Calculated properties

## a shorted capacitor of polar (Pca21) Hf0.5Zr0.5O2 (001) between ZrN(110) electrodes, 8 cation planes thick, ordered alloy, rock-salt ZrN strained to fit the film, abrupt single-domain model, polarization counted from cubic fluorite
PBEsol on r2SCAN+rVV10 geometries results
remark: the same calculation in HSE06 missed its lab check; the electrode is strained by up to 6.4%; an electrode reconstructed
φBn at the interface where P points from the electrode into the film: 0.94 eV
Φn (P pointing toward the interface): 0.70 eV
hole barrier height for polarization directed away from the interface: 3.10 eV
hole injection barrier at the electrode to which the polarization points: 3.34 eV